DFT results

Compound, Theory, Remark, Calculated Eg including tail states [eV]
amorphous Si45Y36Ta19 oxide, HSE06 hybrid DFT, a learned potential made the glass, 5.43
amorphous Si59.5Al40.5 oxynitride with 40% N, HSE06 hybrid DFT, a learned potential made the glass, 4.47
amorphous La50Si43Ta7 oxide, HSE06 hybrid DFT, a learned potential made the glass, 5.54
amorphous Si0.45La0.36Al0.19O1.72, HSE06 hybrid DFT, a learned potential made the glass, 5.68
amorphous La0.65Si0.22Al0.13O1.61, HSE06 hybrid DFT, a learned potential made the glass, 5.32
amorphous Si0.64La0.36O1.82, r2SCAN meta-GGA, a learned potential made the glass, 4.61
amorphous Ta0.45Al0.35La0.2O1.95, r2SCAN meta-GGA, a learned potential made the glass, 3.95
amorphous Al0.57Si0.43O1.71, HSE06 hybrid DFT, a learned potential made the glass, 5.64